Task: estimate the r²SCAN result for Sr₂Pt₃Au₄ (Fmmm, orthorhombic).
Answer: formation energy -0.64 eV atom⁻¹

Q: What does r²SCAN give for La₅Ga₃ (I4/mcm, tetragonal)?
A: The formation energy is -0.53 eV atom⁻¹.

Task: estimate the r2SCAN+rVV10 result for CsCeZnTe3 (Cmcm).
Answer: formation energy -1.31 eV atom⁻¹

Task: estimate the r²SCAN result for NiPt6Si2 (C2/m).
Answer: formation energy -0.47 eV atom⁻¹

Q: What does r2SCAN+rVV10 give for Rb₂US₂Br₂ (I4/mmm, tetragonal)?
A: The formation energy is -1.83 eV atom⁻¹.

Task: estimate the r²SCAN result for V3WIr4 (Cmmm).
Answer: formation energy -0.49 eV atom⁻¹

Q: What does r2SCAN+rVV10 give for Fr₂LiAlAs₂ (Ibam, orthorhombic)?
A: The formation energy is -0.76 eV atom⁻¹.

Task: estimate the r²SCAN result for GdRhPO (P4/nmm).
Answer: formation energy -2.21 eV atom⁻¹

Q: What does r²SCAN give for NbNiSn (F4̄3m, cubic)?
A: The formation energy is -0.19 eV atom⁻¹.

Q: What does r²SCAN give for Sr₄Ni (Pm3̄m, cubic)?
A: The formation energy is 0.04 eV atom⁻¹.

Q: What does r2SCAN+rVV10 give for CsAu2PS4 (I222)?
A: The formation energy is -0.53 eV atom⁻¹.

Q: What does r2SCAN+U give for K₂FeP₂O₆ (C2/m, monoclinic)?
A: The formation energy is -2.29 eV atom⁻¹.

Task: estimate the r²SCAN result for SrHgCd₂F₈ (Pmmm, orthorhombic).
Answer: formation energy -2.70 eV atom⁻¹

Task: estimate the r²SCAN result for BaSrGa3 (Cmcm).
Answer: formation energy -0.54 eV atom⁻¹

Task: estimate the r²SCAN result for V₄W₃Ru (Pmmm, orthorhombic).
Answer: formation energy -0.20 eV atom⁻¹

Task: estimate the r²SCAN result for Zr2Mn2Si2C (C2/m).
Answer: formation energy -0.66 eV atom⁻¹

Q: What does r2SCAN+U give for K₂GaNp₃O₁₂ (P1̄, triclinic)?
A: The formation energy is -2.56 eV atom⁻¹.

Q: What does r²SCAN give for Ba3Rh2HfO9 (P-3m1)?
A: The formation energy is -2.42 eV atom⁻¹.

Q: What does r²SCAN give for Ti₃Fe₈Ge (R3m, rhombohedral)?
A: The formation energy is -0.15 eV atom⁻¹.

Q: What does r²SCAN give for CaLa₂Si₆ (P6/mmm, hexagonal)?
A: The formation energy is -0.56 eV atom⁻¹.

Task: estimate the r2SCAN+rVV10 result for Pb₃Sb₂Te₂S₄ (R3̄m, rhombohedral).
Answer: formation energy -0.45 eV atom⁻¹

Q: What does r²SCAN give for LaAg₂Zn₃ (Cmcm, orthorhombic)?
A: The formation energy is -0.24 eV atom⁻¹.

Task: estimate the r²SCAN result for Na₃AgF₇ (Cm, monoclinic).
Answer: formation energy -2.08 eV atom⁻¹

Task: estimate the r²SCAN result for Sr₃GeO₅ (I4/mcm, tetragonal).
Answer: formation energy -2.77 eV atom⁻¹

Task: estimate the r²SCAN result for La₃Ag₂Zn₂Si₄ (Immm, orthorhombic).
Answer: formation energy -0.61 eV atom⁻¹

Q: What does r²SCAN give for Y₂Ni₄GeP₃ (P4̄m2, tetragonal)?
A: The formation energy is -0.98 eV atom⁻¹.

Q: What does r2SCAN+U give for RbCoF₄ (P1̄, triclinic)?
A: The formation energy is -2.49 eV atom⁻¹.

Task: estimate the r2SCAN+rVV10 result for CsNa₂I₃ (Immm, orthorhombic).
Answer: formation energy -1.54 eV atom⁻¹

Task: estimate the r²SCAN result for Sr₄InP (C2/c, monoclinic).
Answer: formation energy -0.70 eV atom⁻¹

Q: What does r²SCAN give for CaY₂HfN₄ (P2/m, monoclinic)?
A: The formation energy is -1.79 eV atom⁻¹.

Q: What does r²SCAN give for Sr₈Ca₃ (C2/m, monoclinic)?
A: The formation energy is 0.02 eV atom⁻¹.

Q: What does r2SCAN+rVV10 give for Cs₂RhBr₆ (Fm3̄m, cubic)?
A: The formation energy is -1.20 eV atom⁻¹.